Calculated properties

## RbCu4S3 (P4/mmm), on the lattice of KCu4S3
HISS results
theoretical band gap: 0.00 eV